Computed values

DD-r²SCAN predicts that B on Al's site next to a vacancy of N in wurtzite AlN (space group P63mc) (net spin 1 μB at charge -2 and 0 μB at charge -3, in a metastable form at charge -2) (remark: it has rearranged away from the named sites; one charge is never the lowest (negative U); the same atoms are lower as another defect; such values missed their lab check) has a FWHM at 0 K of the luminescence from hole capture by a centre of charge -3 of 0.52 eV.
HISS predicts that the As(Si)-P(C) complex in 4H-silicon carbide (hk configuration, C(h) and Si(k) sites, total magnetic moment 1 μ_B for q = +1 and 0 μ_B for q = 0) (remark: one charge is never the lowest (negative U); the same atoms are lower as another defect; such values missed their lab check) has a FWHM at 0 K of the luminescence from hole capture by a centre of charge 0 of 0.44 eV.